Computed values

## Zr(N(CH3)2)2 adsorbed on Si-terminated ZrSi2(021) (axes c < a < b)
rev-vdW-DF2 results
minimum adsorbate–surface Zr–Si distance: 2.59 Å
shortest Zr_ads–Zr_surf distance: 3.25 Å
minimum adsorbate–surface N–Zr distance: 2.44 Å
r$_{max}$(Zr–N), adsorbate-internal bonds: 2.18 Å
r$_{max}$(C–N), adsorbate-internal bonds: 1.47 Å
Zr–C bond length in the adsorbate: 2.72 Å